Calculated properties

Task: estimate the LDA result for FeB-type titanium monosilicide (+4.5% shear, axes [010] and [001]).
Answer: N(E) within ~0.2 eV of EF 0.325 states/eV per atom

Q: What does TPSS give for SnTi₂Se₆ [No. 162] (pressurized to 2 GPa)?
A: The N(E) within ~0.2 eV of EF is 0.312 states/eV per atom.

Task: estimate the PBEsol result for Zn2GaAl [C2/m] (+2.4% biaxial strain in the (001) plane, other dimensions held) (remark: doubtful: the k-mesh, or the interpolation on it, may be too coarse).
Answer: N(E) within ~0.2 eV of EF 0.319 states/eV per atom and ⟨vF⟩ 13.17 10⁵ m/s

Q: What does PBEsol give for Y₄SrTe₅ [No. 166] (remark: doubtful)?
A: The N(E) within ~0.2 eV of EF is 0.432 states/eV per atom.

Task: estimate the LDA result for Pd₆Zn₂B [No. 225] (using the Mg₂Pd₆B cell parameters).
Answer: N(E) within ~0.2 eV of EF 0.458 states/eV per atom

Task: estimate the PBEsol result for Sn₂CuAg₂Pt [No. 71].
Answer: N(E) within ~0.2 eV of EF 0.364 states/eV per atom

Q: What does r2SCAN+rVV10 give for Ba2SbGeAs [P21/m] (remark: doubtful)?
A: The N(E) within ~0.2 eV of EF is 0.101 states/eV per atom.

Task: estimate the TPSS result for CaNiO2 [P4/mmm].
Answer: N(E) within ~0.2 eV of EF 0.528 states/eV per atom, ⟨vF⟩ 2.543 10⁵ m/s, spin polarization near the Fermi level -56.11 % and max. atomic spin moment ms 0.437 μ_B

Q: What does TM give for IrCr₃ [No. 71]?
A: The N(E) within ~0.2 eV of EF is 1.081 states/eV per atom and the ⟨vF⟩ is 2.936 10⁵ m/s.

Q: What does rev-vdW-DF2 give for Ge₃Te₄ [No. 166]?
A: The N(E) within ~0.2 eV of EF is 0.546 states/eV per atom.

Task: estimate the PBEsol result for anti-CdI2-type dititanium monoxide (under uniaxial strain of -3% in the [11̄00] direction, other dimensions fixed).
Answer: N(E) within ~0.2 eV of EF 0.352 states/eV per atom, ⟨vF⟩ 3.827 10⁵ m/s, elastic strain energy 13.06 meV atom⁻¹ and applied uniaxial stress (σ > 0 for tension) -11.77 GPa

Q: What does AM05 give for a sheet of MoTe2 (+3.2% biaxial strain in its plane) (remark: doubtful: the average over energy may be far from the value at the Fermi level itself, and can even change the other way)?
A: The N(E) within ~0.2 eV of EF is 0.238 states/eV per atom.

Q: What does PBEsol give for HgPt₃Mg₄ [No. 123]?
A: The N(E) within ~0.2 eV of EF is 0.290 states/eV per atom.

Q: What does HSE06+D3(BJ) give for zirconium triselenide [No. 63] (using the TiSe₃ cell parameters)?
A: The N(E) within ~0.2 eV of EF is 0.059 states/eV per atom.

Task: estimate the optB88-vdW result for Ga₂Al₄IrCe [No. 123] (+2.25% shear, axes [110] and [001]).
Answer: N(E) within ~0.2 eV of EF 0.998 states/eV per atom

Q: What does mBEEF give for RhCoAs₂ [No. 31]?
A: The N(E) within ~0.2 eV of EF is 0.499 states/eV per atom and the structural energy difference relative to the P21/m form is 28.06 meV atom⁻¹.